First-principles data

When the reaction Si-H* + Hf(NMe2)4 → Si-NMe2* + HfH(NMe2)3 (Hf(NMe2)4 = tetrakis(dimethylamido)hafnium) on β-Si3N4(0001) (surface groups per nm²: 6.0 Si-H, 6.0 NH) (1.50 nm² periodic slab, gas held at 10 Pa) is calculated with transition-state theory on optB88-vdW//r2SCAN+rVV10 (remark: r2SCAN+rVV10 missed its lab check on sticking probabilities; with estimated vibrations), the log10 of the net turnover frequency in s⁻¹ at 150 °C, neglecting competing reactions is -13.0, the log10 of the net turnover frequency in s⁻¹ at 250 °C, neglecting competing reactions is -11.9, the log10 of the net turnover frequency in s⁻¹ at 350 °C, neglecting competing reactions is -11.1 and the log10 of the net turnover frequency in s⁻¹ at 450 °C, neglecting competing reactions is -10.5.
We ran optB88-vdW//r2SCAN+rVV10 on the reaction Ru(chd)(CO)2* + H2 → RuH(CO)2(chd·H)* on AlN(0001), with NH2 on three in four of the top Al atoms and NH3 on the rest, carrying the product of Ru(chd)(CO)3 → Ru(chd)(CO)2* + CO (simulation cell cross-section 1.00 nm²) (remark: not checked against measurements; the polar slab has an unscreened field; the surface rearranged as it relaxed) and found that its E_TS − E_IS, with the adsorbed state as initial state (IS) is 0.51 eV, its apparent activation energy relative to the separated reactants is 0.15 eV and its adsorbed-product state energy with respect to the isolated reactants is -0.66 eV.
When the reaction Ru(tmm)(CO)3 → RuC7H6O3* (in which the surface's O-H bond parts; Ru(tmm)(CO)3 = tricarbonyl(trimethylenemethane)ruthenium) on hydroxylated (0001) face of hexagonal La2O3 at an areal OH density of 10.0 nm⁻² (1.20 nm² periodic slab, gas held at 10 Pa) is calculated with transition-state theory on rev-vdW-DF2//r2SCAN+rVV10 (remark: this method missed its lab check on sticking probabilities; includes a rearrangement of the surface; the product can fall back, so it assumes a further step that takes 1 s; the slab has a lower form; the surface has many forms, and lower ones may exist), the log10 of the net turnover frequency in s⁻¹ at 150 °C, neglecting competing reactions is -3.5, the log10 of the net turnover frequency in s⁻¹ at 250 °C, neglecting competing reactions is -5.7, the log10 of the net turnover frequency in s⁻¹ at 350 °C, neglecting competing reactions is -7.2 and the log10 of the net turnover frequency in s⁻¹ at 450 °C, neglecting competing reactions is -8.3.
When the reaction RuCp2 → C10H9Ru* + H* (by C-H scission, with the H going to the surface's O; RuCp2 = bis(cyclopentadienyl)ruthenium) on Mo(110) with a (2×1) overlayer of 0.5 ML O in threefold hollow sites (1.12 nm² periodic slab, gas held at 10 Pa) is calculated with transition-state theory on rev-vdW-DF2//r2SCAN+rVV10 (remark: this method missed its lab check on sticking probabilities; with estimated vibrations), the log10[k(250 °C)/s⁻¹] for the adsorbed precursor state reacting is 7.5.